First-principles data

Crystal, System, Method, Remark, Result
the reaction Ti(NH3)F3* → TiF3* + NH3* on N/Ti-terminated TiN(100), -, r²SCAN+rVV10//rev-vdW-DF2, the same calculation in rev-vdW-DF2 missed its lab check, activation energy (E_a) relative to the adsorbed reactant state 0.94 eV
the reaction IrF* → Ir* + F* on Ir(211) precovered with 5.5 F per nm², 1.09 nm² cell, RPBE//rev-vdW-DF2, "the barrier may be too high, as the path starts above the reactants' lowest state", "activation energy (E_a) relative to the adsorbed reactant state 2.12 eV; TS energy shift, covered minus clean surface, gas-referenced 2.11 eV"